We ran DFT-PBEsol on a (001) slab of yttrium niobate (P2/c) (5.3 Å thick layer) and found that its computed minimum direct band gap is 4.120 eV. As measured, bulk YNbO4 (C2/c) has an optical gap of 4.1 eV (absorbance spectrum).